Relaxed structures from a DFT study of Pt on Al's site in InAlP2 (P-4m2)

They can include metastable forms and reference structures, such as a clean host or a free molecule. Learned potentials proposed many of the starting structures, and made any amorphous part.

A periodic cell (Al11In12P24Pt, charge -1), relaxed in DD-RSH-CAM:
48
Lattice="-4.0164 -8.0328 -5.6938 4.0164 -8.0328 5.6938 -8.0328 4.0164 5.6938" pbc="T T T"
In -4.026 -7.956 -5.576
Al -6.148 -6.009 -2.821
Pt -2.015 -6.022 -2.848
P -2.014 -8.118 -1.769
P -2.034 -3.931 -1.759
P -6.04 -8.049 -1.573
P -1.99 -12.109 -1.522
P -6.087 -3.997 -1.53
In -3.951 -8.043 -0.119
In -3.973 -4.023 -0.114
In -4.022 -12.04 0.003
In -8.009 -8.045 0.018
In 0.002 -12.094 0.102
In -8.026 -3.952 0.134
P -4.035 -10.008 1.535
P -0.034 -9.989 1.528
P -3.997 -6.04 1.476
P -0.014 -6.032 1.465
P 0.023 -2.055 1.505
P -3.94 -2.031 1.499
P -7.99 -6.051 1.573
P -0.09 -14.034 1.749
P -7.955 -2.005 1.762
Al -2.033 -10.031 2.846
Al 1.973 -9.915 2.833
Al -10.028 -6.149 2.821
Al -2.005 -6.04 2.799
Al 1.983 -6.025 2.817
Al -1.963 -2.019 2.816
Al -6.015 -10.035 2.896
Al -5.972 -6.056 2.856
Al -5.894 -2.017 2.85
P -2.055 -8.025 4.149
P -5.984 -4.034 4.137
P -1.994 -4.03 4.109
P -6.026 -12.02 4.236
P -6.006 -8.042 4.217
P 2.02 -7.964 4.178
P -5.996 -0.005 4.151
In -8.099 -4.027 5.563
In -8.111 -0.003 5.564
In -0.024 -8.02 5.686
In -3.982 -4.023 5.696
In -4.006 -8.085 5.823
P -4.029 -5.995 7.276
P -0.092 -6.013 7.25
P -4.004 -2.02 7.267
Al -2.047 -5.993 8.607

A periodic cell (Al11In12P24Pt, charge -2, net moment 1 μB), relaxed in DD-RSH-CAM:
48
Lattice="-4.0164 -8.0328 -5.6938 4.0164 -8.0328 5.6938 -8.0328 4.0164 5.6938" pbc="T T T"
In -4.037 -7.957 -5.614
Al -6.076 -6.016 -2.886
Al -1.992 -10.089 -2.822
P -1.998 -8.072 -1.673
P -2.015 -3.974 -1.674
P -2.001 -12.092 -1.555
P -6.017 -8.025 -1.565
P -6.041 -4.023 -1.564
In -3.938 -8.05 -0.08
In -0.058 -8.063 -0.081
In -3.958 -3.997 -0.085
In -0.069 -3.982 -0.087
In -4.01 -12.043 0
In -8.011 -8.027 0.002
In -0.016 -12.102 0.067
In -7.993 -3.954 0.078
P -0.001 -10.027 1.545
P -3.998 -6.027 1.495
P -0.007 -6.019 1.473
P -3.95 -2.014 1.537
P 0.039 -2.014 1.536
P -4.031 -10.028 1.557
P -8.007 -6.033 1.566
P -0.042 -14.041 1.657
P -7.98 -2.011 1.667
Al -2.006 -10.047 2.841
Al -5.986 -6.043 2.847
Al -1.995 -6.029 2.799
Al 1.983 -6.025 2.812
Pt -10.035 -2.007 2.833
Al -5.955 -2.008 2.815
Al -1.956 -1.998 2.832
Al -6.019 -10.044 2.89
Al 1.987 -9.987 2.879
P -2.025 -8.022 4.122
P 2.011 -7.981 4.147
P -6.002 -4.022 4.13
P -1.997 -4.022 4.119
P -6.009 -0.005 4.146
P -6.023 -12.035 4.209
P -6.011 -8.037 4.189
In -0.01 -8.03 5.684
In -4.002 -4.028 5.692
In -3.99 -8.096 5.775
P -0.077 -6.019 7.245
P -4.036 -6.016 7.26
P -4.004 -2.011 7.251
Al -2.048 -6.005 8.584

A periodic cell (Al11In12P24Pt, charge -3), relaxed in DD-RSH-CAM:
48
Lattice="-4.0164 -8.0328 -5.6938 4.0164 -8.0328 5.6938 -8.0328 4.0164 5.6938" pbc="T T T"
Al -5.999 -6.016 -2.936
Al -2.002 -9.992 -2.787
P -2.027 -12.05 -1.592
P -6.004 -7.998 -1.551
P -1.99 -7.985 -1.614
P -5.995 -4.038 -1.591
P -2 -4.031 -1.614
In -3.937 -3.966 -0.057
In -0.047 -15.974 0.037
In -0.045 -12.111 0.029
In -4.01 -12.039 -0.002
In -0.078 -8.069 -0.031
In -8.028 -7.999 -0.013
In -3.921 -8.042 -0.048
In -7.973 -3.937 0.019
In -0.078 -3.935 -0.043
P -4.014 -6.006 1.518
P -0.011 -5.996 1.487
P 0.022 -14.041 1.586
P 0.017 -10.063 1.551
P -4.037 -10.037 1.572
P -8.03 -5.997 1.553
P -8.046 -2.012 1.593
P -3.984 -1.984 1.571
P 0.038 -1.956 1.558
Al -1.99 -10.057 2.833
Al -6.014 -6.018 2.843
Al -1.998 -6.012 2.8
Al 1.972 -6.01 2.812
Pt -10.038 -1.99 2.816
Al -6.039 -1.991 2.781
Al -1.966 -1.966 2.84
Al 1.989 -10.06 2.908
Al -6.031 -10.049 2.882
P -2.006 -8.015 4.094
P 1.99 -8 4.103
P -6.043 -3.997 4.13
P -2.011 -4.002 4.125
P -6.04 0.004 4.142
P -6.035 -12.047 4.18
P -6.032 -8.027 4.156
In -3.992 -8.111 5.724
In -0.004 -8.03 5.677
In -4.034 -4.03 5.685
P -4.048 -6.038 7.241
P -0.054 -6.019 7.243
P -4.017 -1.999 7.234
Al -2.05 -6.01 8.556

A periodic cell (Al11In12P24Pt, net moment 1 μB), relaxed in DD-RSH-CAM:
48
Lattice="-4.0164 -8.0328 -5.6938 4.0164 -8.0328 5.6938 -8.0328 4.0164 5.6938" pbc="T T T"
In -4.028 -7.985 -5.626
Al -6.178 -6.015 -2.794
P -2.015 -7.991 -1.704
P -2.028 -4.056 -1.712
P -6.052 -8.055 -1.565
P -2.002 -12.054 -1.54
P -6.086 -3.988 -1.532
In -3.997 -8.017 -0.081
In -4.003 -4.048 -0.079
In -8.015 -8.046 0.032
In -0.002 -12.074 0.059
In -8.034 -3.979 0.108
P -4.024 -10.016 1.523
P -0.042 -10.002 1.525
P -3.999 -6.035 1.514
P -0.011 -6.033 1.515
P -3.935 -2.035 1.493
P 0.014 -2.046 1.509
P -7.991 -6.046 1.581
P -0.142 -14.039 1.715
P -7.907 -1.999 1.732
Pt -10.05 -2.011 2.651
Al -2.038 -10.026 2.845
Al 1.976 -10.004 2.808
Al -10.029 -6.056 2.806
Al -2.01 -6.038 2.835
Al 1.993 -6.026 2.835
Al -1.971 -2.024 2.826
Al -6.012 -10.032 2.873
Al -5.979 -6.052 2.869
Al -5.863 -2.017 2.874
P -5.969 -4.033 4.142
P -2.006 -4.025 4.122
P -6.019 -12.013 4.213
P -6.008 -8.05 4.202
P -2.037 -8.036 4.159
P 2.009 -8.022 4.155
P -5.986 -0.001 4.152
In -8.05 -4 5.598
In -8.068 -0.029 5.6
In -0.014 -8.021 5.693
In -3.983 -4.017 5.714
In -0.013 -4.01 5.692
In -4.009 -8.051 5.787
P -0.087 -6.01 7.246
P -4.019 -6.002 7.281
P -4.01 -2.015 7.277
Al -2.036 -5.996 8.603

A periodic cell (Al11In12P24Pt, charge +1, net moment 2 μB), relaxed in DD-RSH-CAM:
48
Lattice="-4.0164 -8.0328 -5.6938 4.0164 -8.0328 5.6938 -8.0328 4.0164 5.6938" pbc="T T T"
In -4 -8.013 -5.659
Al -6.097 -6.015 -2.787
Pt -2.013 -6.022 -2.848
P -2.027 -8.055 -1.697
P -2.028 -3.987 -1.691
P -6.038 -8.053 -1.567
P -2.004 -12.071 -1.531
P -6.052 -3.99 -1.534
In 0.014 -12.047 0.027
In -8.022 -8.048 0.017
In -4.016 -8.027 -0.045
In -4.015 -4.036 -0.034
In -8.043 -4.006 0.062
P -4.018 -10.021 1.535
P -0.031 -10.013 1.534
P -4.005 -6.036 1.521
P -0.01 -6.031 1.525
P -3.996 -2.024 1.516
P -0.016 -2.033 1.522
P -8.005 -6.04 1.563
P -0.023 -14.039 1.681
P -8.021 -2.006 1.686
Al -2.03 -10.025 2.85
Al -10.04 -6.106 2.784
Al -2.013 -6.036 2.839
Al -2.007 -2.026 2.836
Al -6.014 -10.032 2.863
Al -5.997 -6.043 2.855
Al -5.948 -2.017 2.889
P -6.006 -4.034 4.141
P -2.005 -4.026 4.124
P -6.009 0.002 4.143
P -6.014 -12.03 4.177
P -6.01 -8.039 4.175
P -2.031 -8.036 4.157
P 2.015 -8.003 4.168
In -8.05 -4.001 5.63
In -8.052 -0.022 5.634
In -0.013 -8.023 5.695
In -3.993 -4.012 5.697
In -0.012 -4.009 5.695
In -4.022 -8.028 5.75
P -0.017 -6.014 7.243
P -4 -6.004 7.265
P -4.007 -2.015 7.262
Al -6.034 -5.938 8.486
Al -6.028 -2.008 8.521
Al -2 -6.008 8.571

A periodic cell (Al11In12P24Pt, charge -1, net moment 2 μB), relaxed in DD-RSH-CAM:
48
Lattice="-4.0164 -8.0328 -5.6938 4.0164 -8.0328 5.6938 -8.0328 4.0164 5.6938" pbc="T T T"
Al -6.122 -6.025 -2.852
P -2.014 -12.039 -1.562
P -2.007 -7.952 -1.631
P -2.01 -4.094 -1.636
P -6.04 -4.021 -1.555
P -6.03 -8.03 -1.548
In -3.98 -4.027 -0.051
In -0.03 -16.022 0.038
In -0.027 -12.084 0.035
In -4.017 -12.041 0.004
In -8.022 -8.027 0.027
In -3.974 -8.026 -0.044
In -0.038 -8.035 -0.047
In -0.042 -4.011 -0.048
In -8.007 -3.969 0.057
P -0.014 -10.036 1.539
P -4.017 -6.026 1.537
P -0.003 -6.021 1.523
P -3.944 -2.024 1.534
P 0.024 -2.009 1.537
P -0.124 -14.052 1.615
P -4.025 -10.026 1.553
P -8.012 -6.017 1.575
P -7.918 -2.003 1.641
Pt -10.052 -2.009 2.637
Al -2.013 -10.046 2.847
Al -2.005 -6.025 2.828
Al 1.99 -6.024 2.839
Al -1.965 -2.003 2.847
Al 1.981 -10.068 2.859
Al -6.018 -10.04 2.88
Al -10.032 -5.992 2.856
Al -6.003 -6.037 2.873
Al -5.922 -2.009 2.851
P -2.016 -8.029 4.129
P 1.998 -8.035 4.133
P -2.007 -4.019 4.136
P -6.025 -12.034 4.194
P -6.019 -8.043 4.189
P -6.005 -4.019 4.152
P -6.009 -0.002 4.16
In -3.992 -8.072 5.747
In -0.008 -8.037 5.691
In -4.006 -4.026 5.713
P -0.086 -6.021 7.241
P -4.038 -6.029 7.267
P -4.012 -2.012 7.268
Al -2.048 -6.012 8.584

A periodic cell (Al11In12P24Pt, net moment 3 μB), relaxed in DD-RSH-CAM:
48
Lattice="-4.0164 -8.0328 -5.6938 4.0164 -8.0328 5.6938 -8.0328 4.0164 5.6938" pbc="T T T"
Al -6.021 -6.024 -2.842
Pt -2.011 -6.024 -2.846
P -2.015 -12.049 -1.555
P -6.024 -8.033 -1.553
P -2.014 -8.02 -1.579
P -6.014 -4.016 -1.556
P -2.013 -4.024 -1.581
In -4.019 -12.045 0.003
In -8.032 -8.031 0.004
In -4.009 -8.033 -0.003
In -0.014 -8.035 -0.007
In -8.024 -4.007 0.006
In -4.007 -4.016 0
In -0.013 -4.009 -0.009
P -4.019 -6.026 1.549
P -0.002 -6.022 1.545
P 0.015 -14.048 1.571
P -4.018 -10.038 1.557
P -0.004 -10.048 1.551
P -8.032 -6.019 1.552
P -8.051 -2.01 1.577
P -4.018 -2.008 1.556
P -0.006 -1.999 1.55
Al -2.008 -10.041 2.85
Al -10.043 -6.025 2.836
Al -6.025 -6.024 2.85
Al -2.01 -6.025 2.842
Al -6.023 -10.043 2.856
Al -6.027 -2.008 2.856
Al -2.008 -2.007 2.851
P -6.02 -12.051 4.148
P -6.021 -8.033 4.143
P -2.009 -8.032 4.137
P 2.005 -8.03 4.141
P -6.032 -4.017 4.143
P -2.009 -4.018 4.137
P -6.029 0.001 4.143
In -8.03 -12.037 5.696
In -8.033 -8.035 5.69
In -4.015 -8.042 5.702
In -0.002 -8.034 5.696
In -4.016 -4.017 5.693
P -4.012 -6.027 7.246
P 0.001 -6.023 7.244
P -4.015 -2.009 7.249
Al -6.023 -6.02 8.53
Al -2.006 -6.024 8.546
Al -6.028 -2.008 8.532
